crystal & space group & case & functional & magnetic moment [Bohr magnetons per atom] \\
\hline
TiZr2Al & Fm-3m & on the lattice of HfZr2Al & LDA & 0.3 \\